Simulation summary

formula	case	method	number of spin-up minus spin-down electrons with the atoms 0.1 Å apart	number of spin-up minus spin-down electrons with the atoms 0.125 Å apart	number of spin-up minus spin-down electrons with the atoms 0.15 Å apart	number of spin-up minus spin-down electrons with the atoms 0.2 Å apart	number of spin-up minus spin-down electrons with the atoms 0.25 Å apart	number of spin-up minus spin-down electrons with the atoms 0.3 Å apart
isolated neutral Be–Y atom pair	lowest electronic state found, spin-unrestricted	scalar-relativistic r2SCAN	5	5	5	5	5	1